rev-vdW-DF2 run on decomposition of surface-bound Ir(CH2CHCH2)3 to surface-bound Ir(CH2CHCH2)2(CH2CHCH) and H on Ir(111) with 5.6 coadsorbed CO per nm², in-plane cell area 1.61 nm² (remark: this method missed its lab check on clean surfaces' barriers; the barrier may be too high, as the path starts above the reactants' lowest state) finished: Ea from the adsorbed reactant = 0.77 eV